Calculated properties

| Crystal | Symmetry | System | Theory | Remark | Result | measured |
|---|---|---|---|---|---|---|
| BaPbGa$_2$O$_5$ | #3 | non-spin-polarized | r2SCAN+U | - | density 6.84 g/cm³ | - |
| FeVO$_3$ | #155 | - | r2SCAN+U | the magnetic order is undecided | largest atomic moment 3.92 μB; magnetisation 0.69 T; lead of parallel spins over the best other order -129 meV per magnetic atom | FeVO3 (phase not stated): saturation moment per atom 0.03 μB (4.2 K, at 11 kG, weak net moment, vibrating coil magnetometer) |
| YGaO$_2$ | #166 | - | r2SCAN+rVV10 | - | density 5.18 g/cm³; energy above competing phases 125 meV/atom; cohesive energy 6.07 eV/atom; states at Fermi level 0.08 per eV per atom | - |
| Tc | Im-3m | - | r2SCAN | - | density 11.30 g/cm³; cohesive energy 6.03 eV/atom; states at Fermi level 1.325 per eV per atom | Tc (P63/mmc): density 11.5 g/cm³ (at STP); Tc (hcp, P63/mmc): cohesive energy 7.027 eV per atom (sublimation enthalpy at 298 K) |
| Cr2Re4O16(O2)·12H2O | P-1 | - | r2SCAN+rVV10 | - | density 3.47 g/cm³; cohesive energy 4.35 eV/atom | - |
| ZnSbCl7 | C2/m | - | r2SCAN+rVV10 | - | volume 28.1 Å³/atom | - |
| Cr$_2$InAs$_3$ | #187 | - | r2SCAN+rVV10 | - | density 6.64 g/cm³; energy above competing phases 87 meV/atom; cohesive energy 3.53 eV/atom; states at Fermi level 0.26 per eV per atom | - |
| Ag$_2$MgSiS$_4$ | #121 | - | HSE06 | - | calculated least direct gap 2.72 eV | - |
| BeGaSiP$_3$ | #4 | - | r2SCAN+rVV10 | - | net magnetic moment 0.00 μB/atom | - |
| MgWMo$_2$Se$_6$ | #2 | non-spin-polarized | r2SCAN+rVV10 | - | formation energy -0.73 eV/atom | - |
| MgBe$_3$SiP$_4$ | #186 | - | r2SCAN | - | density 2.41 g/cm³; energy above competing phases 156 meV/atom; cohesive energy 3.85 eV/atom | - |
| FeTiSiO$_5$ | #9 | - | r2SCAN+U | - | density 3.84 g/cm³; energy above competing phases 15 meV/atom | - |